First-principles data

* tetragonal rutile tin dioxide, Al-on-Sn substitution complexed with a Ga-on-Sn substitution, most stable geometry for each charge state: DD-r2SCAN (remark: the supercell may bias an open shell's anisotropy; not checked against measurements) lowest principal value of the defect elastic dipole, q = -1, Fermi energy at the valence-band maximum (expansion positive) -21.6 eV, middle eigenvalue of the elastic dipole tensor, charge state -1, EF at the valence band maximum (positive for lattice expansion) -18.5 eV, maximum principal elastic dipole, charge -1, EF − E_VBM = 0 (positive for expansion) -8.1 eV
* wurtzite beryllium oxide in P63mc, Hf at an interstitial site, at the lowest point of the migration energy curve: GGA-PBEsol (remark: a rival form or path lies close; not checked against measurements) lowest principal value of the defect elastic dipole, q = +2, Fermi energy at the valence-band maximum (expansion positive) 27.9 eV, middle eigenvalue of the elastic dipole tensor, charge state +2, EF at the valence band maximum (positive for lattice expansion) 30.0 eV, maximum principal elastic dipole, charge +2, EF − E_VBM = 0 (positive for expansion) 42.1 eV
* rutile germanium dioxide, Al-on-Ge substitution complexed with a Si-on-Ge substitution, most stable geometry for each charge state: DD-r2SCAN (remark: not checked against measurements) lowest principal value of the defect elastic dipole, q = -1, Fermi energy at the valence-band maximum (expansion positive) -10.9 eV, middle eigenvalue of the elastic dipole tensor, charge state -1, EF at the valence band maximum (positive for lattice expansion) -8.0 eV, maximum principal elastic dipole, charge -1, EF − E_VBM = 0 (positive for expansion) -5.2 eV
* hexagonal La2O3 in P-3m1, interstitial B, in the lowest form on its migration path: GGA-PBEsol (remark: a rival form or path lies close; the supercell may bias an open shell's anisotropy; not checked against measurements) lowest principal value of the defect elastic dipole, q = -1, Fermi energy at the valence-band maximum (expansion positive) 14.8 eV, middle eigenvalue of the elastic dipole tensor, charge state -1, EF at the valence band maximum (positive for lattice expansion) 18.1 eV, maximum principal elastic dipole, charge -1, EF − E_VBM = 0 (positive for expansion) 19.3 eV
* cubic Sc2O3 in Ia-3, Al on Sc's site next to F on O's site, in its lowest form at each charge: r²SCAN (remark: the supercell may bias an open shell's anisotropy; not checked against measurements) lowest eigenvalue of the elastic dipole tensor in charge state 0 (positive for lattice expansion) -8.5 eV, P2 (q = 0), elastic dipole tensor eigenvalue with P1 ≤ P2 ≤ P3 (positive for expansion) -5.4 eV, highest principal component of the elastic dipole tensor, P_max (charge state 0, positive for expansion of the host) -4.9 eV
* α-alumina, Ge-on-Al substitution complexed with a La-on-Al substitution, most stable geometry for each charge state: HSE (remark: the supercell may bias an open shell's anisotropy; not checked against measurements) lowest principal value of the defect elastic dipole, q = +2, Fermi energy at the valence-band maximum (expansion positive) 28.3 eV, middle eigenvalue of the elastic dipole tensor, charge state +2, EF at the valence band maximum (positive for lattice expansion) 32.8 eV, maximum principal elastic dipole, charge +2, EF − E_VBM = 0 (positive for expansion) 36.2 eV
* hexagonal gallium nitride, Mn-on-Ga substitution complexed with a P-on-N substitution, most stable geometry for each charge state: DD-r2SCAN (remark: not checked against measurements) lowest eigenvalue of the elastic dipole tensor in charge state 0 (positive for lattice expansion) 10.9 eV, P2 (q = 0), elastic dipole tensor eigenvalue with P1 ≤ P2 ≤ P3 (positive for expansion) 22.8 eV, highest principal component of the elastic dipole tensor, P_max (charge state 0, positive for expansion of the host) 22.8 eV
* cubic yttrium oxide, Hf-on-Y substitution complexed with a N-on-O substitution, most stable geometry for each charge state: DD-r2SCAN (remark: the supercell may bias an open shell's anisotropy; unreliable, as a carrier is only weakly bound; not checked against measurements) lowest principal value of the defect elastic dipole, q = -1, Fermi energy at the valence-band maximum (expansion positive) -3.9 eV, middle eigenvalue of the elastic dipole tensor, charge state -1, EF at the valence band maximum (positive for lattice expansion) -1.8 eV, maximum principal elastic dipole, charge -1, EF − E_VBM = 0 (positive for expansion) -0.7 eV
* rhombohedral perovskite lanthanum aluminate, Mg-on-Al substitution complexed with the O vacancy, most stable geometry for each charge state: r²SCAN (remark: rough, as the host's stress is far from linear; the supercell may bias an open shell's anisotropy; not checked against measurements) lowest eigenvalue of the elastic dipole tensor in charge state 0 (positive for lattice expansion) 2.9 eV, P2 (q = 0), elastic dipole tensor eigenvalue with P1 ≤ P2 ≤ P3 (positive for expansion) 6.7 eV, highest principal component of the elastic dipole tensor, P_max (charge state 0, positive for expansion of the host) 7.3 eV
* monoclinic hafnium oxide, Si-on-Hf substitution complexed with a Ta-on-Hf substitution, most stable geometry for each charge state: DD-r2SCAN (remark: not checked against measurements) lowest principal value of the defect elastic dipole, q = +1, Fermi energy at the valence-band maximum (expansion positive) -22.4 eV, middle eigenvalue of the elastic dipole tensor, charge state +1, EF at the valence band maximum (positive for lattice expansion) -3.7 eV, maximum principal elastic dipole, charge +1, EF − E_VBM = 0 (positive for expansion) -0.3 eV
* monoclinic zirconia, Mg-on-Zr substitution complexed with a Nb-on-Zr substitution, most stable geometry for each charge state: r²SCAN (remark: not checked against measurements) lowest principal value of the defect elastic dipole, q = -1, Fermi energy at the valence-band maximum (expansion positive) -9.2 eV, middle eigenvalue of the elastic dipole tensor, charge state -1, EF at the valence band maximum (positive for lattice expansion) -4.5 eV, maximum principal elastic dipole, charge -1, EF − E_VBM = 0 (positive for expansion) -2.6 eV
* β-Ga2O3 in C2/m, Zn on Ga's site next to interstitial H, in its lowest form at each charge: DD-r2SCAN (remark: not checked against measurements) lowest eigenvalue of the elastic dipole tensor in charge state 0 (positive for lattice expansion) 4.5 eV, P2 (q = 0), elastic dipole tensor eigenvalue with P1 ≤ P2 ≤ P3 (positive for expansion) 5.5 eV, highest principal component of the elastic dipole tensor, P_max (charge state 0, positive for expansion of the host) 8.0 eV
* C in Fd-3m, B on C's site next to O on C's site, in its lowest form at each charge: DD-r2SCAN lowest principal value of the defect elastic dipole, q = +1, Fermi energy at the valence-band maximum (expansion positive) 6.4 eV, middle eigenvalue of the elastic dipole tensor, charge state +1, EF at the valence band maximum (positive for lattice expansion) 9.1 eV, maximum principal elastic dipole, charge +1, EF − E_VBM = 0 (positive for expansion) 9.1 eV
* 4H-silicon carbide, F-on-C substitution complexed with a Ge-on-Si substitution, most stable geometry for each charge state: r²SCAN (remark: not checked against measurements) lowest principal value of the defect elastic dipole, q = +1, Fermi energy at the valence-band maximum (expansion positive) -0.9 eV, middle eigenvalue of the elastic dipole tensor, charge state +1, EF at the valence band maximum (positive for lattice expansion) 9.6 eV, maximum principal elastic dipole, charge +1, EF − E_VBM = 0 (positive for expansion) 21.0 eV
* fluorite calcium fluoride, Mg-on-Ca substitution complexed with the Ca vacancy, at the lowest point of the migration energy curve: DD-r2SCAN (remark: not checked against measurements) lowest principal value of the defect elastic dipole, q = -2, Fermi energy at the valence-band maximum (expansion positive) 3.3 eV, middle eigenvalue of the elastic dipole tensor, charge state -2, EF at the valence band maximum (positive for lattice expansion) 5.3 eV, maximum principal elastic dipole, charge -2, EF − E_VBM = 0 (positive for expansion) 7.7 eV
* MgO in Fm-3m, B on Mg's site next to Ga on Mg's site, in its lowest form at each charge: r²SCAN (remark: not checked against measurements) lowest eigenvalue of the elastic dipole tensor in charge state 0 (positive for lattice expansion) 3.2 eV, P2 (q = 0), elastic dipole tensor eigenvalue with P1 ≤ P2 ≤ P3 (positive for expansion) 18.0 eV, highest principal component of the elastic dipole tensor, P_max (charge state 0, positive for expansion of the host) 21.8 eV
* zinc-blende gallium arsenide, Ga-on-As antisite defect complexed with a S-on-As substitution, most stable geometry for each charge state: r²SCAN (remark: the spin is unsure) lowest principal value of the defect elastic dipole, q = +1, Fermi energy at the valence-band maximum (expansion positive) -1.3 eV, middle eigenvalue of the elastic dipole tensor, charge state +1, EF at the valence band maximum (positive for lattice expansion) -0.6 eV, maximum principal elastic dipole, charge +1, EF − E_VBM = 0 (positive for expansion) 4.7 eV
* c-silicon, N on a lattice site complexed with Te on a lattice site, most stable geometry for each charge state: DD-r2SCAN lowest principal value of the defect elastic dipole, q = +1, Fermi energy at the valence-band maximum (expansion positive) -13.2 eV, middle eigenvalue of the elastic dipole tensor, charge state +1, EF at the valence band maximum (positive for lattice expansion) -13.2 eV, maximum principal elastic dipole, charge +1, EF − E_VBM = 0 (positive for expansion) 9.3 eV
* hafnon (hafnium silicate), B-on-Si substitution complexed with an Y-on-Hf substitution, most stable geometry for each charge state: HSE (remark: the pair may not be bound; not checked against measurements) lowest principal value of the defect elastic dipole, q = -2, Fermi energy at the valence-band maximum (expansion positive) 2.0 eV, middle eigenvalue of the elastic dipole tensor, charge state -2, EF at the valence band maximum (positive for lattice expansion) 5.3 eV, maximum principal elastic dipole, charge -2, EF − E_VBM = 0 (positive for expansion) 5.5 eV
* wurtzite zinc oxide, Na-on-Zn substitution complexed with a Na-on-Zn substitution, most stable geometry for each charge state: HSEsol (remark: the pair may not be bound; not checked against measurements) lowest principal value of the defect elastic dipole, q = -2, Fermi energy at the valence-band maximum (expansion positive) 8.4 eV, middle eigenvalue of the elastic dipole tensor, charge state -2, EF at the valence band maximum (positive for lattice expansion) 10.4 eV, maximum principal elastic dipole, charge -2, EF − E_VBM = 0 (positive for expansion) 10.4 eV
* w-aluminum nitride, S-on-N substitution complexed with the N vacancy, most stable geometry for each charge state: r²SCAN (remark: not checked against measurements) lowest eigenvalue of the elastic dipole tensor in charge state 0 (positive for lattice expansion) 12.3 eV, P2 (q = 0), elastic dipole tensor eigenvalue with P1 ≤ P2 ≤ P3 (positive for expansion) 13.3 eV, highest principal component of the elastic dipole tensor, P_max (charge state 0, positive for expansion of the host) 26.3 eV
* α-quartz silica in P3221, C-on-Si substitution complexed with a Ga-on-Si substitution, most stable geometry for each charge state: DD-r2SCAN (remark: the supercell may bias an open shell's anisotropy; not checked against measurements) lowest eigenvalue of the elastic dipole tensor in charge state 0 (positive for lattice expansion) -6.0 eV, P2 (q = 0), elastic dipole tensor eigenvalue with P1 ≤ P2 ≤ P3 (positive for expansion) -0.5 eV, highest principal component of the elastic dipole tensor, P_max (charge state 0, positive for expansion of the host) 7.0 eV
* bixbyite indium oxide in Ia-3, Cr at an interstitial site, at the lowest point of the migration energy curve: r²SCAN (remark: depends on the cell's size; a rival form or path lies close; the supercell may bias an open shell's anisotropy; not checked against measurements) lowest principal value of the defect elastic dipole, q = +3, Fermi energy at the valence-band maximum (expansion positive) 8.9 eV, middle eigenvalue of the elastic dipole tensor, charge state +3, EF at the valence band maximum (positive for lattice expansion) 8.9 eV, maximum principal elastic dipole, charge +3, EF − E_VBM = 0 (positive for expansion) 15.2 eV
* zinc-blende ZnSe in F-43m, vacancy of Se next to a vacancy of Se, in its lowest form at each charge: DD-r2SCAN (remark: the pair may not be bound; not checked against measurements) lowest principal value of the defect elastic dipole, q = +4, Fermi energy at the valence-band maximum (expansion positive) 22.4 eV, middle eigenvalue of the elastic dipole tensor, charge state +4, EF at the valence band maximum (positive for lattice expansion) 23.3 eV, maximum principal elastic dipole, charge +4, EF − E_VBM = 0 (positive for expansion) 23.8 eV
* HZO in Pc, Mg-on-Hf substitution complexed with a Sc-on-Hf substitution, ordered alloy, lowest-energy configuration for each charge state: DD-r2SCAN (remark: not checked against measurements) lowest principal value of the defect elastic dipole, q = -1, Fermi energy at the valence-band maximum (expansion positive) -4.2 eV, middle eigenvalue of the elastic dipole tensor, charge state -1, EF at the valence band maximum (positive for lattice expansion) 6.9 eV, maximum principal elastic dipole, charge -1, EF − E_VBM = 0 (positive for expansion) 11.1 eV
* Si2N2O in Cmc21, interstitial Zr, in the lowest form on its migration path: HSE (remark: the supercell may bias an open shell's anisotropy; not checked against measurements) lowest principal value of the defect elastic dipole, q = +2, Fermi energy at the valence-band maximum (expansion positive) -5.7 eV, middle eigenvalue of the elastic dipole tensor, charge state +2, EF at the valence band maximum (positive for lattice expansion) -0.6 eV, maximum principal elastic dipole, charge +2, EF − E_VBM = 0 (positive for expansion) 6.0 eV
* zinc-blende gallium phosphide in F-43m, Te-on-P substitution complexed with a Zn-on-Ga substitution, most stable geometry for each charge state: DD-r2SCAN (remark: not checked against measurements) lowest eigenvalue of the elastic dipole tensor in charge state 0 (positive for lattice expansion) 7.4 eV, P2 (q = 0), elastic dipole tensor eigenvalue with P1 ≤ P2 ≤ P3 (positive for expansion) 8.3 eV, highest principal component of the elastic dipole tensor, P_max (charge state 0, positive for expansion of the host) 8.3 eV
* B3 aluminum arsenide, Te-on-As substitution complexed with the Al vacancy, most stable geometry for each charge state: DD-r2SCAN (remark: the spin is unsure; not checked against measurements) lowest eigenvalue of the elastic dipole tensor in charge state 0 (positive for lattice expansion) 0.1 eV, P2 (q = 0), elastic dipole tensor eigenvalue with P1 ≤ P2 ≤ P3 (positive for expansion) 0.3 eV, highest principal component of the elastic dipole tensor, P_max (charge state 0, positive for expansion of the host) 3.9 eV
* ZrSiO4 in I41/amd, interstitial Hf, in the lowest form on its migration path: r²SCAN (remark: not checked against measurements) lowest principal value of the defect elastic dipole, q = +4, Fermi energy at the valence-band maximum (expansion positive) 16.9 eV, middle eigenvalue of the elastic dipole tensor, charge state +4, EF at the valence band maximum (positive for lattice expansion) 28.3 eV, maximum principal elastic dipole, charge +4, EF − E_VBM = 0 (positive for expansion) 36.1 eV
* CuAu-I ordered InGaAs2, Sn-on-In substitution complexed with a Zn-on-Ga substitution, ordered alloy, lowest-energy configuration for each charge state: r²SCAN (remark: not checked against measurements) lowest eigenvalue of the elastic dipole tensor in charge state 0 (positive for lattice expansion) -0.8 eV, P2 (q = 0), elastic dipole tensor eigenvalue with P1 ≤ P2 ≤ P3 (positive for expansion) 0.3 eV, highest principal component of the elastic dipole tensor, P_max (charge state 0, positive for expansion of the host) 0.3 eV